First-principles data

A Zn atom (bonded to 4 O and 1 H; to 4 O without the defect; 2.19 Å from the defect) at an O vacancy holding two H (charge 0; as two H on metals; the missing O was bonded to 1 In, 1 Ga and 2 Zn; nearest metals Ga at 1.8 Å, Zn at 2.1 Å, In at 2.4 Å, Zn at 2.6 Å and Ga at 3.3 Å) in amorphous oxide with a metal composition of In:Ga:Zn = 1:1:4 was studied in LAK on r2SCAN geometries (remark: such values missed their lab check; a learned potential made the glass), where its ⁶⁷Zn quadrupole coupling C_Q (eQV_zz/h) equals -22.5 MHz. Within DD-RSH-CAM, zirconium incorporated on the silicon sublattice (Zr_Si) in zircon-type HfSiO4 (remark: this charge state isn't settled) is found to have a shortest Zr–O bond length, q = +4 of 1.89 angstrom, a Zr displacement from the ideal lattice site, charge state +4 of 1.75 angstrom, a shortest Zr–O bond length, q = +3 of 1.89 angstrom, a Zr displacement from the ideal lattice site, charge state +3 of 1.38 angstrom, a shortest Zr–O bond length, q = 0 of 1.88 angstrom and a Zr displacement from the ideal lattice site, charge state 0 of 0.00 angstrom. the gas-phase protolysis Pt(MeCp)(CH3)(NH2)2 + NH3 → Pt(MeCp)(NH2)3 + CH4 was studied in ωB97X-D3(BJ), where its H-C bond length in the second product (bond formed by the reaction) equals 1.10 angstrom and its Mayer bond order of the second product's new hydrogen–carbon bond equals 1.00. An O atom (neighbours Ga at 1.87 Å (which has 4 O), In at 2.02 Å (5 O), In at 2.14 Å (5 O)) in amorphous InGaZnO4 with a low mass density of 5.53 g cm⁻³ (no defects, quench no. 5, restructured to lower energy, spectral broadening 1 eV, energy calibration based on the experimental peak position of ZnO) was studied in LAK with a full core hole on r2SCAN geometries (remark: not checked against measurements; a learned potential made the glass), where its O K-edge absorption cross section at the 1st of 4 peaks equals 0.83 Mb, its absolute height of the 2nd of 4 peaks in the oxygen K-edge absorption spectrum equals 0.89 Mb, its O K-edge absorption cross section at the 3rd of 4 peaks equals 0.81 Mb and its O K-edge NEXAFS peak height (absolute cross section, 4th of 4 peaks) equals 0.40 Mb.